Calculated properties

crystal & symmetry & theory & remark & electron effective mass [electron masses] \\
\hline
LaCrCl2F4 & I4/mmm & PBEsol+U & doubtful & 0.82 \\